Calculated properties

Task: estimate the harmonic transition-state theory on RPBE//rev-vdW-DF2 result for the reaction (CH3)2NNH2* → N(CH3)2* + NH2* on Ru(0001) precovered with 3.1 Me-amd per nm² (1.59 nm² cell, Me-amd: N,N'-dimethylacetamidinate) (remark: the barrier may be too high, as the path starts above the reactants' lowest state; may be too fast, as any rise to the separated fragments isn't counted).
Answer: log10 γ (reaction probability per gas-phase collision with the surface, no blocking by the layer, 300 °C) -32.3

Task: estimate the harmonic transition-state theory on RPBE//rev-vdW-DF2 result for HCOOH(a) → HCOO(a) + H(a) on the Mo(110) surface with a preadsorbed oxygen density of 6.2 atoms/nm² (1.12 nm² cell) (remark: the barrier may be too high, as the path starts above the reactants' lowest state; any barrier to entering the layer is left out).
Answer: log10 γ (reaction probability per gas-phase collision with the surface, no blocking by the layer, 300 °C) -3.7